DFT results

With DFT (r2SCAN), we obtain for Ca2Pd2Al3 in C2/m a nearest neighbours (Pd–Al) of 2.56 Å and a nearest neighbours (Ca–Pd) of 2.92 Å. Calculations on monoclinic I₆Na₂RbY in C2 with r²SCAN+rVV10 yield a nearest neighbours (Y–I) of 3.03 Å, a nearest neighbours (Na–I) of 3.15 Å and a nearest neighbours (Rb–I) of 3.49 Å. With r²SCAN+U+rVV10, we obtain for tetragonal Br₄Cl₂NiRb₂ in I4/mmm a nearest neighbours (Ni–Cl) of 2.27 Å, a nearest neighbours (Ni–Br) of 2.45 Å and a nearest neighbours (Rb–Cl) of 3.46 Å. Calculations on cubic GaInMgSn in F4̄3m with DFT (r2SCAN) yield a nearest neighbours (Ga–Sn) of 3.12 Å and a nearest neighbours (Mg–In) of 3.12 Å. Calculations on orthorhombic CrMo₅ in Cmmm with DFT (r2SCAN) yield a nearest neighbours (Mo–Cr) of 2.67 Å and a nearest neighbours (Mo–Mo) of 2.67 Å. Calculations on tetragonal AlGaPd₂Sr in P4/nmm with DFT (r2SCAN) yield a nearest neighbours (Pd–Ga) of 2.53 Å, a nearest neighbours (Pd–Al) of 2.57 Å and a nearest neighbours (Sr–Pd) of 3.34 Å. Calculations on monoclinic Cl₆HgPt in C2/c with r²SCAN+rVV10 yield a nearest neighbours (Pt–Cl) of 2.31 Å and a nearest neighbours (Hg–Cl) of 2.70 Å. With DFT (r2SCAN), we obtain for tetragonal As₄MnNi₃Sr₂ in P4̄m2 a nearest neighbours (Ni–As) of 2.39 Å, a nearest neighbours (Mn–As) of 2.53 Å and a nearest neighbours (Sr–As) of 3.20 Å. Calculations on orthorhombic MgTe₂Y in Amm2 with r²SCAN+rVV10 yield a nearest neighbours (Mg–Te) of 2.80 Å and a nearest neighbours (Y–Te) of 3.12 Å. Calculations on La7Pt2Ag2 in Imm2 with DFT (r2SCAN) yield a nearest neighbours (La–Pt) of 2.99 Å and a nearest neighbours (La–Ag) of 3.16 Å. Calculations on orthorhombic Co₆Ga₆Hf in Immm with DFT (r2SCAN) yield a nearest neighbours (Co–Co) of 2.44 Å, a nearest neighbours (Co–Ga) of 2.48 Å and a nearest neighbours (Hf–Ga) of 2.82 Å. Calculations on K3ScSb2O6 in P-3m1 with DFT (r2SCAN) yield a nearest neighbours (Sb–O) of 1.93 Å, a nearest neighbours (Sc–O) of 2.12 Å and a nearest neighbours (K–O) of 2.81 Å. Calculations on monoclinic AsSSe₂Th₄ in P2/m with r²SCAN+rVV10 yield a nearest neighbours (Th–S) of 2.86 Å, a nearest neighbours (Th–As) of 2.93 Å and a nearest neighbours (Th–Se) of 2.96 Å. Calculations on monoclinic Br₂ClSc₂ in C2/m with r²SCAN+rVV10 yield a nearest neighbours (Sc–Cl) of 2.49 Å and a nearest neighbours (Sc–Br) of 2.64 Å. With DFT (r2SCAN), we obtain for Ni3GaGe3 in R-3 a nearest neighbours (Ni–Ge) of 2.34 Å and a nearest neighbours (Ni–Ga) of 2.42 Å. Calculations on Cu2InCl6 in C2/c with r²SCAN+U+rVV10 yield a nearest neighbours (Cu–Cl) of 2.18 Å and a nearest neighbours (In–Cl) of 2.49 Å.